Simulation summary

H_i near the a-HfO₂/1L-WS₂ interface, 0.4 Å into the monolayer WS2 from interface 1, bonded to 1 O at charge +1, bonded to 1 Hf at charge -1 by HSE06+D3(BJ) (remark: one site in one model; one charge is only metastable; its depth differs with its charge; this method missed its lab check) -> +1/-1 transition energy above the valence-band top of single-layer WS₂ 2.30 eV, E_CBM(monolayer WS₂) − ε(+1/-1) -0.23 eV, (+1/-1) charge transition level above the VBM of amorphous HfO₂ 3.56 eV, depth of the (+1/-1) defect level below the conduction band edge of amorphous HfO₂ 1.99 eV